Calculated properties

Sc2S3 in Fddd, +1.6% uniaxial strain along [001] | HSE06 | first-shell Sc bond distance (max.) 2.634 Å | mean strain normal to the load axis -0.360 %
Cs2InH5 in P4/mmm, +2% uniaxial strain along [110], other dimensions held | r2SCAN | hole eff. mass (directional harmonic avg.) 0.839 m_e | total energy per atom referenced to zero strain 0.363 meV/atom | uniaxial normal stress (compression negative) 0.417 GPa